Calculated properties

crystal, symmetry, theory, result
MgCa3Si2O8, C2/c, DFT (r2SCAN), zz component of the Mg electric-field-gradient tensor in its principal axis system -0.75 ×10²¹ V/m²; Mg quadrupolar asymmetry parameter ηQ 0.71; magnitude of the Mg quadrupole coupling constant 3.62 MHz; frequency of the uppermost Mg NQR line 1.00 MHz; zz component of the Si electric-field-gradient tensor in its principal axis system -2.30 ×10²¹ V/m²; Si quadrupolar asymmetry parameter ηQ 0.64
MnPd3Pt4 intermetallic, C2/m, DFT (r2SCAN), density of electronic states at εF 1.36 per eV per atom
CaIrInSn intermetallic, Amm2, DFT (r2SCAN), heat of formation -0.61 eV atom⁻¹
Ta2Co2Pd intermetallic, P4/mbm, DFT (r2SCAN), bulk modulus B0 223 GPa
ScRh4ZnAl2 intermetallic, P4/mmm, DFT (r2SCAN), "abs. cross section per particle volume (small sphere in water, 400–700 nm) 15 μm²/μm³; abs. cross section per particle volume (small sphere in water, 700–1350 nm) 5.5 μm²/μm³"
Y2Mo3O12, C2/c, DFT (r2SCAN), bulk modulus B0 79 GPa
Cr3RhIr4 intermetallic, I4/mmm, DFT (r2SCAN), distance between the nearest chromium and iridium atoms 2.66 Å; distance between the nearest rhodium and iridium atoms 2.69 Å
Mo2Ti4Si3C3, C2/c, DFT (r2SCAN), calculated Eg 0.00 eV